Simulation summary

MACE-MPA-0+D3(BJ) (machine-learned potential) predicts that MgCdZn₂S₄ in I4̄2m, no. 121 has a GH of 22.30 GPa, a Hill-averaged Young's modulus of 60.42 GPa, an elastic constant C11 of 82.35 GPa, an elastic constant C12 of 60.69 GPa, an elastic constant C13 of 61.56 GPa and an elastic constant C33 of 91.98 GPa. PET-OMAD-S (machine-learned potential) predicts that NbMo₂C₂ in R3̄m, no. 166 has a GH of 63.17 GPa, a Hill-averaged Young's modulus of 175.4 GPa, an elastic constant C11 of 407.0 GPa, an elastic constant C12 of 168.9 GPa, an elastic constant C13 of 197.3 GPa and an elastic constant C33 of 421.8 GPa. MACE-MPA-0 (machine-learned potential) gives TiRu₃ in P6₃/mmc, no. 194 a GH of 65.52 GPa, a Hill-averaged Young's modulus of 180.4 GPa, an elastic constant C11 of 327.6 GPa, an elastic constant C12 of 209.5 GPa, an elastic constant C13 of 183.1 GPa and an elastic constant C33 of 390.2 GPa. SevenNet-l3i5 (machine-learned potential) predicts that Ba₂GeO₄ (barium orthogermanate) in Fddd, no. 70 has a GH of 20.63 GPa, a Hill-averaged Young's modulus of 56.11 GPa, a Poisson's ratio (Voigt–Reuss–Hill average) of 0.360, a vL (polycrystal) of 4.314 km/s, a transverse elastic wave velocity in the polycrystal of 2.018 km/s and a θD from the mean sound velocity of 252.3 K. PET-OMat-S (machine-learned potential) predicts that KNa2As in Pmmn has a GH of 9.01 GPa, a Hill-averaged Young's modulus of 22.49 GPa, a max. Γ phonon freq. (computed cell) of 205.2 cm⁻¹, a Poisson's ratio (Voigt–Reuss–Hill average) of 0.248, a vL (polycrystal) of 3.526 km/s and a transverse elastic wave velocity in the polycrystal of 2.042 km/s. MACE-MPA-0 (machine-learned potential) predicts that La₂AuSi in Pmmm, no. 47 (remark: doubtful: it relaxed to a cell whose proportions differ from the given one's by over 8%) has a GH of 12.45 GPa, a Hill-averaged Young's modulus of 35.01 GPa, an elastic constant C11 of 69.57 GPa, an elastic constant C12 of 59.66 GPa, an elastic constant C13 of 56.78 GPa and an elastic constant C33 of 76.06 GPa. HSE03 predicts that La₆MnZnN₂ in I4/mmm, no. 139 (remark: doubtful) has a GH of 27.82 GPa, a Hill-averaged Young's modulus of 69.55 GPa, a max. Γ phonon freq. (computed cell) of 356.5 cm⁻¹, a Poisson's ratio (Voigt–Reuss–Hill average) of 0.250, a vL (polycrystal) of 3.616 km/s and a transverse elastic wave velocity in the polycrystal of 2.087 km/s. rVV10 predicts that PtSn₂S₅Se in P3m1, no. 156 has a GH of 22.50 GPa, a Hill-averaged Young's modulus of 57.08 GPa, an elastic constant C11 of 128.9 GPa, an elastic constant C12 of 40.04 GPa and an elastic constant C13 of 22.75 GPa. PET-OMAD-S (machine-learned potential) gives In₃Al₄P₃As₄ in R3m, no. 160 a GH of 31.70 GPa, a Hill-averaged Young's modulus of 82.02 GPa, an elastic constant C11 of 114.2 GPa, an elastic constant C12 of 45.25 GPa, an elastic constant C13 of 37.25 GPa and an elastic constant C33 of 128.2 GPa. PET-OMAD-S (machine-learned potential) predicts that Mg₂Zn₄Se₃Te₃ in P3m1, no. 156 has a GH of 18.34 GPa, a Hill-averaged Young's modulus of 48.88 GPa, an elastic constant C11 of 78.03 GPa, an elastic constant C12 of 35.51 GPa, an elastic constant C13 of 30.56 GPa and an elastic constant C33 of 88.68 GPa. PET-MAD-S 1.6 (machine-learned potential) gives YScAg₂S₄ in Cmm2, no. 35 a GH of 35.59 GPa, a Hill-averaged Young's modulus of 91.38 GPa, a max. Γ phonon freq. (computed cell) of 322.3 cm⁻¹, an enthalpy of mixing ΔH_mix from the P4̄21m end members YAgS₂ and ScAgS₂ of 4.023 meV atom⁻¹, a Poisson's ratio (Voigt–Reuss–Hill average) of 0.284 and a vL (polycrystal) of 4.949 km/s. MACE-MPA-0 (machine-learned potential) gives MoTaAlC in P6̄m2, no. 187 a GH of 98.45 GPa, a Hill-averaged Young's modulus of 250.8 GPa, an elastic constant C11 of 342.1 GPa, an elastic constant C12 of 136.6 GPa, an elastic constant C13 of 126.1 GPa and an elastic constant C33 of 233.3 GPa. SevenNet-l3i5 (machine-learned potential) gives SrHfP₂O₈ in P3̄, no. 147 a GH of 33.96 GPa, a Hill-averaged Young's modulus of 87.76 GPa, an elastic constant C11 of 153.2 GPa, an elastic constant C12 of 94.56 GPa, an elastic constant C13 of 29.19 GPa and an elastic constant C33 of 82.76 GPa. MACE-MPA-0 (machine-learned potential) predicts that Zr2V3Ir in R-3m has a GH of 54.22 GPa, a Hill-averaged Young's modulus of 146.9 GPa, an elastic constant C11 of 228.3 GPa, an elastic constant C12 of 136.5 GPa, an elastic constant C13 of 129.0 GPa and an elastic constant C33 of 277.9 GPa. DFT-PBEsol predicts that Ag₂SnSeSTe in Cc, no. 9 has a GH of 12.95 GPa, a Hill-averaged Young's modulus of 35.79 GPa, a max. Γ phonon freq. (computed cell) of 329.3 cm⁻¹, an enthalpy of mixing ΔH_mix from the Cmc21 end members Ag₂SnSe₂Te and Ag₂SnS₂Te of -1.078 meV atom⁻¹, a Poisson's ratio (Voigt–Reuss–Hill average) of 0.382 and a vL (polycrystal) of 3.420 km/s. MACE-MPA-0 (machine-learned potential) predicts that Ca2ScO3 in Immm has a GH of 67.29 GPa, a Hill-averaged Young's modulus of 165.9 GPa, a Poisson's ratio (Voigt–Reuss–Hill average) of 0.233, a vL (polycrystal) of 7.380 km/s, a transverse elastic wave velocity in the polycrystal of 4.354 km/s and a θD from the mean sound velocity of 603.3 K.